Simulation summary

an isolated pair of neutral Sr and Tl atoms, lowest electronic state found, relative to the separate atoms
functional: scalar-relativistic MP2
remark: not checked against measurements; lacks spin-orbit coupling, which matters here
interaction energy (1.1 Å apart): 179.4 eV
interaction energy (1.2 Å apart): 119.8 eV
interaction energy (1.3 Å apart): 81.64 eV
interaction energy (1.4 Å apart): 56.56 eV
interaction energy (1.5 Å apart): 39.67 eV
interaction energy (1.6 Å apart): 28.05 eV

pair of neutral Li and Te atoms in vacuum, lowest electronic state found, relative to the separate atoms
functional: scalar-relativistic MP2
remark: not checked against measurements
interaction energy (0.8 Å apart): 84.97 eV
interaction energy (0.9 Å apart): 54.24 eV
interaction energy (1 Å apart): 35.76 eV
interaction energy (1.1 Å apart): 24.25 eV
interaction energy (1.2 Å apart): 16.67 eV
interaction energy (1.3 Å apart): 11.37 eV